Calculated properties

r2SCAN+rVV10 gives a metal-ferroelectric-metal stack of (001)-oriented P4mm PbTiO3 and Pt(001) electrodes at zero bias (25 cation planes thick, ending in PbO, fcc Pt strained to fit the film, abrupt single-domain model, planes counted from the interface that the polarization points away from) (remark: not checked against measurements) a density of states at the Fermi level in cation plane 13 of 6.1e-09 per eV per cation, a density of states at the Fermi level in cation plane 14 of 6.3e-09 per eV per cation, a density of states at the Fermi level in cation plane 15 of 1.6e-08 per eV per cation, a density of states at the Fermi level in cation plane 16 of 7.9e-08 per eV per cation, a density of states at the Fermi level in cation plane 17 of 1.8e-07 per eV per cation and a density of states at the Fermi level in cation plane 18 of 1.3e-06 per eV per cation. r2SCAN+rVV10 gives a tetragonal BaTiO3(001) film (space group P4mm) between two short-circuited RuO2-terminated SrRuO3(001) electrodes (17 cation planes thick, ending in BaO, cubic perovskite SrRuO3 strained to fit the film, abrupt single-domain model, with Sr in place of all the outermost cations at its top interface, polarized away from the top interface, planes counted from the interface that the polarization points away from) (remark: not checked against measurements) a density of states at the Fermi level in cation plane 13 of 2e-05 per eV per cation, a density of states at the Fermi level in cation plane 14 of 0.0030 per eV per cation, a density of states at the Fermi level in cation plane 15 of 0.00086 per eV per cation, a density of states at the Fermi level in cation plane 16 of 0.047 per eV per cation and a density of states at the Fermi level in cation plane 17 of 0.024 per eV per cation.